Computed values

crystal	system	method	remark	¹¹⁵In hyperfine tensor average (Axx + Ayy + Azz)/3 [MHz]	principal value of A(¹¹⁵In) with the smallest magnitude [MHz]	¹¹⁵In hyperfine coupling tensor principal component (intermediate in magnitude) [MHz]	strongest principal hyperfine coupling to the indium-115 nucleus [MHz]
amorphous InGaZnO4	In atom (neighbours O at 2.06, 2.13, 2.17, 2.19, 2.21 and 2.43 Å; nearest metal Ga at 3.02 Å; 4.19 Å from the defect) at an O vacancy (charge +1; the missing O was bonded to 1 Ga and 3 Zn; nearest metals Ga at 1.6 Å, Zn at 2.0 Å, Zn at 2.7 Å, Zn at 2.8 Å and Ga at 3.6 Å)	DFT (r2SCAN)	not checked against measurements; a learned potential made the glass; this method's Ga and In couplings were 30 to 70% too small in two measured radicals; the isotropic part lacks core polarization; this form is never the stable one in HSE06	24.4	23.0	23.7	26.5